First-principles data

| Compound | Space group | Case | Method | Remark | Result |
|---|---|---|---|---|---|
| Cd₄BaS₅ | No. 115 | wavelength: 355, thickness: 2000, diameter: 80, bias: 5, gap: HSE06, bands: semilocal | a photodiode's simulation (drift-diffusion, with HSE06's gap and AMSET on r2SCAN's bands) | - | photodiode 3 dB bandwidth 5.32 GHz; QE (λ = 355 nm) 100 %; bandwidth-efficiency product (BEP) 5.32 GHz; saturation photocurrent per unit area 417.5 A/cm² |
| distorted perovskite strontium hafnium sulfide | - | wavelength: 546, thickness: 2000, diameter: 80, bias: 5, gap: HSE06, bands: semilocal | a photodiode's simulation (drift-diffusion, with HSE06's gap and AMSET on r2SCAN's bands) | - | photodiode 3 dB bandwidth 2.03 GHz; QE (λ = 546 nm) 86 %; bandwidth-efficiency product (BEP) 1.75 GHz; saturation photocurrent per unit area 627.5 A/cm² |
| SrGe2O5 | Pbam | - | a photodiode's simulation (drift-diffusion, with HSE06's gap and AMSET on r2SCAN's bands) | - | photodiode 3 dB bandwidth 9.51 GHz; bandwidth-efficiency product (BEP) 9.51 GHz; saturation photocurrent per unit area 780.7 A/cm²; QE (λ = 193 nm) 100 % |
| ZrBi₂O₄F₂ | No. 14 | - | a photodiode's simulation (drift-diffusion, with HSE06's gap and AMSET on r2SCAN's bands) | - | photodiode 3 dB bandwidth 1.25 GHz; bandwidth-efficiency product (BEP) 1.25 GHz; saturation photocurrent per unit area 559.4 A/cm²; QE (λ = 248 nm) 100 % |
| SnSiO₄ | No. 63 | wavelength: 248, thickness: 2000, diameter: 80, bias: 5, gap: HSE06, bands: semilocal | a photodiode's simulation (drift-diffusion, with HSE06's gap and AMSET on r2SCAN's bands) | - | photodiode 3 dB bandwidth 2.53 GHz; QE (λ = 248 nm) 88 %; bandwidth-efficiency product (BEP) 2.22 GHz; saturation photocurrent per unit area 415.6 A/cm² |
| WScN₃ | No. 148 | wavelength: 355, thickness: 2000, diameter: 80, bias: 5, gap: HSE06, bands: semilocal | a photodiode's simulation (drift-diffusion, with HSE06's gap and AMSET on r2SCAN's bands) | - | photodiode 3 dB bandwidth 1.89 GHz; QE (λ = 355 nm) 100 %; bandwidth-efficiency product (BEP) 1.89 GHz; saturation photocurrent per unit area 672.3 A/cm² |
| Ca₄BaSe₅ | No. 166 | wavelength: 355, thickness: 2000, diameter: 80, bias: 5, gap: HSE06, bands: semilocal | a photodiode's simulation (drift-diffusion, with HSE06's gap and AMSET on r2SCAN's bands) | - | photodiode 3 dB bandwidth 1.75 GHz; QE (λ = 355 nm) 100 %; bandwidth-efficiency product (BEP) 1.75 GHz; saturation photocurrent per unit area 138.5 A/cm² |
| MgGe₄Se₂ | No. 166 | wavelength: 850, thickness: 1500, diameter: 30, bias: 3, gap: HSE06, bands: hse06 | a photodiode's simulation (drift-diffusion, with HSE06's gap and carriers and r2SCAN's spectrum) | - | photodiode 3 dB bandwidth 28.08 GHz; QE (λ = 850 nm) 100 %; bandwidth-efficiency product (BEP) 28.07 GHz; saturation photocurrent per unit area 2490.0 A/cm² |
| MoO3 | P21 | wavelength: 355, thickness: 2000, diameter: 50, bias: 3, gap: HSE06, bands: semilocal | a photodiode's simulation (drift-diffusion, with HSE06's gap and AMSET on r2SCAN's bands) | without piezoelectric scattering | photodiode 3 dB bandwidth 1.62 GHz; bandwidth-efficiency product (BEP) 1.61 GHz; saturation photocurrent per unit area 1215.1 A/cm² |
| Al₃Ga₅Zn₄O₁₆ | No. 160 | - | a photodiode's simulation (drift-diffusion, with HSE06's gap and AMSET on r2SCAN's bands) | - | photodiode 3 dB bandwidth 26.19 GHz; bandwidth-efficiency product (BEP) 26.19 GHz; saturation photocurrent per unit area 3495.7 A/cm²; QE (λ = 213 nm) 100 % |
| SnCaN₂ | No. 166 | wavelength: 355, thickness: 2000, diameter: 50, bias: 3, gap: HSE06, bands: semilocal, electron mobility: 240, hole mobility: 23, shift: 0.3 | a photodiode's simulation (drift-diffusion from r2SCAN+rVV10 and HSE06, with an input set by hand) | with an input set by hand | photodiode 3 dB bandwidth 6.25 GHz; QE (λ = 355 nm) 96 %; bandwidth-efficiency product (BEP) 6.03 GHz; saturation photocurrent per unit area 1130.0 A/cm² |
| MgGa2Se4 | R-3m | wavelength: 850, thickness: 1000, diameter: 20, bias: 1, gap: HSE06, bands: hse06 | a photodiode's simulation (drift-diffusion, with HSE06's gap and carriers and r2SCAN+rVV10's spectrum) | - | photodiode 3 dB bandwidth 2.73 GHz; QE (λ = 850 nm) 40 %; bandwidth-efficiency product (BEP) 1.10 GHz; saturation photocurrent per unit area 307.3 A/cm² |
| CdPbRb₂Br₄Cl₂ | No. 14 | wavelength: 266, thickness: 1200, diameter: 40, bias: 3, gap: HSE06, bands: semilocal | a photodiode's simulation (drift-diffusion, with HSE06's gap and AMSET on r2SCAN's bands) | - | photodiode 3 dB bandwidth 1.54 GHz; QE (λ = 266 nm) 100 %; bandwidth-efficiency product (BEP) 1.54 GHz; saturation photocurrent per unit area 160.0 A/cm² |
| Al₁₀MgCa₄C₁₀ | No. 160 | - | a photodiode's simulation (drift-diffusion, with HSE06's gap and AMSET on r2SCAN's bands) | - | photodiode 3 dB bandwidth 20.08 GHz; bandwidth-efficiency product (BEP) 20.06 GHz; saturation photocurrent per unit area 3195.1 A/cm²; QE (λ = 405 nm) 100 % |
| Cd₂MgS₃ | No. 36 | - | a photodiode's simulation (drift-diffusion, with HSE06's gap and AMSET on r2SCAN's bands) | - | photodiode 3 dB bandwidth 7.21 GHz; bandwidth-efficiency product (BEP) 7.21 GHz; saturation photocurrent per unit area 295.3 A/cm²; QE (λ = 248 nm) 100 % |
| InScTe₃ | No. 36 | - | a photodiode's simulation (drift-diffusion, with HSE06's gap and carriers and r2SCAN+rVV10's spectrum) | - | photodiode 3 dB bandwidth 16.92 GHz; bandwidth-efficiency product (BEP) 7.28 GHz; saturation photocurrent per unit area 6836.7 A/cm²; QE (λ = 850 nm) 43 % |
| HgGeSe3 | P2221 | wavelength: 980, thickness: 1500, diameter: 20, bias: 2, gap: HSE06, bands: hse06, shift: -0.5 | a photodiode's simulation (drift-diffusion from r2SCAN+rVV10 and HSE06, with an input set by hand) | with an input set by hand | photodiode 3 dB bandwidth 4.41 GHz; QE (λ = 980 nm) 100 %; bandwidth-efficiency product (BEP) 4.40 GHz; saturation photocurrent per unit area 437.4 A/cm² |
| IrPSe | No. 29 | wavelength: 430, thickness: 400, diameter: 20, bias: 0.8, gap: HSE06, bands: semilocal | a photodiode's simulation (drift-diffusion, with HSE06's gap and AMSET on r2SCAN's bands) | - | photodiode 3 dB bandwidth 24.57 GHz; QE (λ = 430 nm) 99 %; bandwidth-efficiency product (BEP) 24.39 GHz; saturation photocurrent per unit area 9001.9 A/cm² |
| KSbS₂ | No. 15 | wavelength: 355, thickness: 2000, diameter: 80, bias: 5, gap: HSE06, bands: semilocal | a photodiode's simulation (drift-diffusion, with HSE06's gap and AMSET on r2SCAN's bands) | - | photodiode 3 dB bandwidth 1.33 GHz; QE (λ = 355 nm) 100 %; bandwidth-efficiency product (BEP) 1.33 GHz; saturation photocurrent per unit area 120.4 A/cm² |
| Zn₂HgTe₃ | No. 44 | wavelength: 670, thickness: 2500, diameter: 30, bias: 5, gap: HSE06, bands: semilocal | a photodiode's simulation (drift-diffusion, with HSE06's gap and AMSET on r2SCAN's bands) | - | photodiode 3 dB bandwidth 17.57 GHz; QE (λ = 670 nm) 100 %; bandwidth-efficiency product (BEP) 17.57 GHz; saturation photocurrent per unit area 1607.6 A/cm² |
| In₂Si₂O₇ (indium pyrosilicate) | No. 14 | wavelength: 248, thickness: 2000, diameter: 80, bias: 5, gap: HSE06, bands: semilocal | a photodiode's simulation (drift-diffusion, with HSE06's gap and AMSET on r2SCAN's bands) | - | photodiode 3 dB bandwidth 0.30 GHz; QE (λ = 248 nm) 70 %; bandwidth-efficiency product (BEP) 0.21 GHz; saturation photocurrent per unit area 97.5 A/cm² |
| HfOS (hafnium oxysulfide) | No. 62 | wavelength: 355, thickness: 2000, diameter: 80, bias: 5, gap: HSE06, bands: semilocal | a photodiode's simulation (drift-diffusion, with HSE06's gap and AMSET on r2SCAN's bands) | - | photodiode 3 dB bandwidth 2.79 GHz; QE (λ = 355 nm) 67 %; bandwidth-efficiency product (BEP) 1.88 GHz; saturation photocurrent per unit area 707.4 A/cm² |
| Cu₂Se (dicopper selenide) | No. 29 | wavelength: 980, thickness: 1500, diameter: 20, bias: 2, gap: HSE06, bands: hse06, electron mobility: 400 | a photodiode's simulation (drift-diffusion from r2SCAN+rVV10 and HSE06, with an input set by hand) | with an input set by hand | photodiode 3 dB bandwidth 10.56 GHz; QE (λ = 980 nm) 99 %; bandwidth-efficiency product (BEP) 10.44 GHz; saturation photocurrent per unit area 1527.0 A/cm² |
| HgGaAlGeAs4 | Pc | - | a photodiode's simulation (drift-diffusion, with HSE06's gap and carriers and r2SCAN's spectrum) | - | photodiode 3 dB bandwidth 59.26 GHz; bandwidth-efficiency product (BEP) 47.54 GHz; saturation photocurrent per unit area 21336.2 A/cm²; QE (λ = 940 nm) 80 % |
| alpha-phosphorus(V) nitride | No. 15 | wavelength: 248, thickness: 2000, diameter: 50, bias: 3, gap: HSE06, bands: semilocal, shift: -0.42 | a photodiode's simulation (drift-diffusion from r2SCAN and HSE06, with an input set by hand) | with an input set by hand | photodiode 3 dB bandwidth 2.40 GHz; QE (λ = 248 nm) 99 %; bandwidth-efficiency product (BEP) 2.39 GHz; saturation photocurrent per unit area 211.8 A/cm² |
| MgIn₂Te₄ (magnesium indium telluride) | No. 82 | wavelength: 430, thickness: 400, diameter: 20, bias: 0.8, gap: HSE06, bands: semilocal | a photodiode's simulation (drift-diffusion, with HSE06's gap and AMSET on r2SCAN's bands) | - | photodiode 3 dB bandwidth 36.30 GHz; QE (λ = 430 nm) 100 %; bandwidth-efficiency product (BEP) 36.30 GHz; saturation photocurrent per unit area 5537.0 A/cm² |
| MgZnGe2As4 | C2 | - | a photodiode's simulation (drift-diffusion, with HSE06's gap and AMSET on r2SCAN's bands) | - | photodiode 3 dB bandwidth 34.07 GHz; bandwidth-efficiency product (BEP) 34.07 GHz; saturation photocurrent per unit area 3828.4 A/cm²; QE (λ = 670 nm) 100 % |
| SnMgSbAs | No. 24 | wavelength: 850, thickness: 1000, diameter: 20, bias: 1, gap: HSE06, bands: hse06, electron mobility: 4241, hole mobility: 324 | a photodiode's simulation (drift-diffusion from r2SCAN and HSE06, with an input set by hand) | with an input set by hand | photodiode 3 dB bandwidth 41.77 GHz; QE (λ = 850 nm) 98 %; bandwidth-efficiency product (BEP) 41.08 GHz; saturation photocurrent per unit area 3435.0 A/cm² |
| In₃As₂P | No. 119 | wavelength: 850, thickness: 1500, diameter: 30, bias: 3, gap: HSE06, bands: hse06 | a photodiode's simulation (drift-diffusion, with HSE06's gap and carriers and r2SCAN+rVV10's spectrum) | - | photodiode 3 dB bandwidth 36.26 GHz; QE (λ = 850 nm) 100 %; bandwidth-efficiency product (BEP) 36.20 GHz; saturation photocurrent per unit area 4545.2 A/cm² |
| orthorhombic LaInO3 | Pnma | wavelength: 213, thickness: 1200, diameter: 40, bias: 3, gap: HSE06, bands: semilocal | a photodiode's simulation (drift-diffusion, with HSE06's gap and AMSET on r2SCAN's bands) | - | photodiode 3 dB bandwidth 7.35 GHz; QE (λ = 213 nm) 100 %; bandwidth-efficiency product (BEP) 7.35 GHz; saturation photocurrent per unit area 1791.2 A/cm² |
| W₂Sr₃O₉ | No. 15 | - | a photodiode's simulation (drift-diffusion, with HSE06's gap and AMSET on r2SCAN's bands) | - | photodiode 3 dB bandwidth 0.51 GHz; bandwidth-efficiency product (BEP) 0.51 GHz; saturation photocurrent per unit area 160.3 A/cm²; QE (λ = 248 nm) 100 % |
| MgSiAs₂ (magnesium silicon arsenide) | No. 112 | wavelength: 850, thickness: 600, diameter: 5, bias: 1.2, gap: HSE06, bands: hse06 | a photodiode's simulation (drift-diffusion, with HSE06's gap and carriers and r2SCAN's spectrum) | - | photodiode 3 dB bandwidth 59.95 GHz; QE (λ = 850 nm) 43 %; bandwidth-efficiency product (BEP) 25.92 GHz; saturation photocurrent per unit area 19055.7 A/cm² |